Simulation summary

Formula, Symmetry, Case, measured, Method, Remark, Formation energy [eV/atom]
HfGeSi2O8, I-4m2, -, -, LDA, doubtful: it includes the strain energy of another functional's geometry, -2.96
Zr₂NbMn₈Al intermetallic, "P3m1, trigonal", -, -, SevenNet-0 (machine-learned potential), -, -0.20
zirconium tungsten telluride ZrW₃Te₈, "Pm, monoclinic", -, -, PBEsol, doubtful: it includes the strain energy of another functional's geometry, -0.20
YScAl2O6, R32, -, -, PBE, -, -3.20
Mg2CdZnO4, P4/mmm, -, -, PBEsol, -, -1.89
1T-PtSe2, P-3m1, "sheet, 1 layer", -, r²SCAN+SOC, doubtful: it includes the strain energy of another functional's geometry, -0.43
titanium tin selenide TiSnSe₄, "Pmn2₁, orthorhombic", "2D sheet, 1 monolayer", -, rVV10, -, -0.54
K₂BiSbO₆, "R3, rhombohedral", -, -, PBEsol, doubtful: it includes the strain energy of another functional's geometry, -1.46
Al6Ga2PAs7, Cm, -, -, r2SCAN, -, -0.60
HfVO4, Cmmm, -, -, PBE, -, -2.87
PtCu₂ intermetallic, "Immm, orthorhombic", -, -, r2SCAN, doubtful: it includes the strain energy of another functional's geometry, -0.14
Hf2NbTi2C5, Imm2, -, -, r2SCAN, -, -1.02
Ge2SeTe, Pmc21, -, -, r²SCAN+rVV10, -, -0.09
iridium silicide IrSi₂, "Fm3̄m, cubic", -, -, PET-OMat-S (machine-learned potential), -, -0.51
TaNI, "P3m1, trigonal", -, -, PBE+D3(BJ), -, -0.41
Ca2TiSnO6, P4/mmm, -, -, BLYP, -, -2.69
Ga3Al3As2P4, Cm, -, -, PBEsol, -, -0.44
perovskite lanthanum lutetium oxide, -, -, -, PBE, doubtful: it includes the strain energy of another functional's geometry, -3.44
Al4P3As, R3m, -, -, LDA, doubtful: it includes the strain energy of another functional's geometry, -0.59
silica, "P6₂22, hexagonal", -, "SiO2 (crII): formation enthalpy = -910.7 kJ/mol (298.15 K, crystalline, low-temperature phase)", revPBE, doubtful: it includes the strain energy of another functional's geometry, -2.45
RhAsSe₃, "C2/m, monoclinic", -, -, r²SCAN+rVV10, doubtful: it includes the strain energy of another functional's geometry, -0.32
BaH₂GeO₄, "I4̄2d, tetragonal", -, -, PBEsol, -, -1.95
niobium dioxide, "P6₃/mmc, hexagonal", -, NbO2 (I41/a): formation enthalpy = -795 kJ/mol (298 K), SevenNet-l3i5 (machine-learned potential), doubtful: it includes the strain energy of another functional's geometry, -2.12
In₂Ga₃AlAsP₅, "P1, triclinic", -, -, PBE+D3, doubtful: it includes the strain energy of another functional's geometry, -0.39
NbBiCl, P3m1, -, -, LDA, -, -0.60
Zn3Cd2HgS6, P1, -, -, PBE, -, -0.62
NaCd intermetallic, "Pmmn, orthorhombic", -, -, PET-OMAD-S (machine-learned potential), -, 0.00
ordered Sb₂Se₁.₅Te₁.₅, "Pm, monoclinic", -, -, PBE+D3(BJ), -, -0.16
indium gallium aluminum arsenide In₃Ga₂AlAs₆, "P3m1, trigonal", -, -, LDA, doubtful: it includes the strain energy of another functional's geometry, -0.26
lanthanum manganese iron silicide La₄Mn₃FeSi₄, "I4̄2m, tetragonal", -, -, PBE, doubtful: it includes the strain energy of another functional's geometry, -0.51
In₂AlBP₄, "Cm, monoclinic", -, -, PBEsol, -, -0.11
ordered Sn₀.₂₅Si₀.₂₅Ge₀.₅O₂, "P1̄, triclinic", -, -, PBE, -, -1.81